DFT results

crystal  space group  case  theory  remark  result
Ti4VIr3  I4/mmm  (100) surface, 4.3 Å film  PBEsol  doubtful  DOS within ~0.2 eV of EF 1.011 states/eV per atom
Ta2W  -  (001) film, about 10 Å thick, with V for the outermost Ta  LDA  -  DOS within ~0.2 eV of EF 1.455 states/eV per atom; spin polarisation near the Fermi level 31.30 %; max. atomic spin moment ms 0.489 μ_B
CF3Sc3  R-3, rhombohedral  sheet, 2 layers  r2SCAN+D3(BJ)  -  DOS within ~0.2 eV of EF 0.429 states/eV per atom
Ag2PdY3  P4/mmm, tetragonal  (110) face, 7.5 Å film  HSEsol  -  DOS within ~0.2 eV of EF 0.683 states/eV per atom
Ir5CoAl4  -  (110) film, about 8 Å thick, with Rh for the outermost Co  HISS  -  DOS within ~0.2 eV of EF 0.291 states/eV per atom; spin polarisation near the Fermi level -21.58 %; max. atomic spin moment ms 2.553 μ_B
TiS2  C2/m  -  rVV10  -  DOS within ~0.2 eV of EF 0.131 states/eV per atom
Pd3Au2AgSn6  C2/m  (100) surface, 13.2 Å film  r2SCAN  doubtful  DOS within ~0.2 eV of EF 0.358 states/eV per atom
AlBaMgPd  R3m, rhombohedral  (11-20) face, 11.2 Å film  HSE06  -  DOS within ~0.2 eV of EF 0.612 states/eV per atom
ZrV2SnSe8  C2  sheet, 1 layer  r2SCAN+D3(BJ)  -  DOS within ~0.2 eV of EF 0.284 states/eV per atom; spin polarisation near the Fermi level 65.67 %; max. atomic spin moment ms 1.424 μ_B
ZrPd2Si2  Cmc21  (010) surface, 11.2 Å film  r2SCAN  -  DOS within ~0.2 eV of EF 0.464 states/eV per atom
Ba2SrCa  R3m  (11-20) surface, 8.3 Å film  PBEsol  doubtful: the cells may differ in a second way, such as a distortion that only some of them made, so their differences needn't come from the stated change  DOS within ~0.2 eV of EF 1.455 states/eV per atom
Cu2Sn3  R-3c, rhombohedral  (0001) face, 7.9 Å film  BEEF-vdW  doubtful  DOS within ~0.2 eV of EF 0.609 states/eV per atom